Q: What does r2SCAN, from the Fermi surface give for Ag$_{3}$Au$_{3}$In (R3)?
A: The ⟨ω$_{p}$⟩ is 7.60 eV.